Q: What does r2SCAN+rVV10 give for I4/mmm MoSi2(001) on I-4 Cu2ZnSnSe4(100) (remark: this method failed a lab check: work of separation)?
A: The W_sep is 1.37 J/m^2.

Q: What does r2SCAN+rVV10 give for R-3c PrAlO3(01-12) on I41/a SrZnF4(001)?
A: The shortest interatomic distance across the interface is 1.82 angstrom.